When CsZnI3 in Cmc21 is calculated with DFT-HSE06, the calculated band gap is 4.19 eV. We ran DFT (LDA) on As₂O₂Se in I4/mmm and found that its density of states within about 0.2 eV of the Fermi level is 0.069 states/eV per atom. When tetragonal iron disilicide ([001] axis strained uniaxially by +2%) is calculated with DFT-HSE06, the density of states within about 0.2 eV of the Fermi level is 0.296 states/eV per atom, the mean Fermi velocity is 3.062 10⁵ m/s, the energy relative to the unstrained cell is 6.906 meV/atom and the uniaxial stress, positive in tension is 9.328 GPa. When ordered Hg₀.₅Zn₀.₅Se in P3m1 is calculated with PET-OMAD-S (machine-learned potential), the shear modulus (Hill average) is 18.94 GPa, the Young's modulus (Hill average) is 50.94 GPa, the elastic constant C11 is 76.31 GPa, the elastic constant C12 is 42.81 GPa, the elastic constant C13 is 38.81 GPa and the elastic constant C33 is 102.4 GPa. When HgLiRbTe in F4̄3m is calculated with DFT-PBEsol, the lowest optical phonon at the zone centre (negative if imaginary) is 45.61 cm⁻¹, the mean electronic relative permittivity is 8.695, the onset of strong absorption (10 per μm) is 1.909 eV, the reflectance at 589 nm is 42.93 %, the refractive index at 589 nm is 4.576 and the extinction coefficient at 589 nm is 0.990. We ran DFT (LDA) on Ge₂MgSc in P4/mmm and found that its energy of formation is -0.51 eV/atom. We ran optB88-vdW on CsRbAuP in P21/m and found that its volume is 32.8 Å³/atom. We ran DFT-PBEsol on Ag2CuSiSSe3 in Cm and found that its calculated band gap is 0.00 eV.